Calculated properties

We ran HSE06+D3(BJ) on Ga2Te5 (space group C2/m) and found that its formation energy is -0.3 eV/atom. When a neutral Si vacancy (3-fold site) in LaPtSi2 (space group Cmcm) (32-atom cell) is calculated with SG4, the density of states N(E) averaged over approximately E_F ± 0.4 eV is 0.393 states/eV per atom. When Ta2SbO7F (space group Cmmm) is calculated with HSE (remark: doubtful), the hole effective mass m_h* harmonically averaged over directions is 2.054 m₀. We ran r2SCAN+D3(BJ)-ATM on a Ga-on-Zn substitution in Rb2ZnAsH (space group P21/m) (1 in 6) and found that its energy of substitution is 0.6 eV.